Simulation summary

| crystal | case | functional | remark | activated-complex energy relative to an isolated uncharged dangling bond, H2 in vacuum and a hole at the InP valence-band top [eV] | product-state energy referenced to the neutral dangling bond alone, gaseous H2 and a hole at the valence band edge of InP [eV] |
|---|---|---|---|---|---|
| dangling orbital on indium coordinated by two P and one O in the vicinity of the interface that HfO2 forms with the In-terminated (001) surface of InP | 0.9 Å into the InP from interface 2, the lower cation-terminated (001) face of InP against HfO2, total charge +1, reaction: In-H + H on an anion → bare In + H2 | DFT-r2SCAN | one path at one site in one model; not checked against measurements | -0.85 | -1.63 |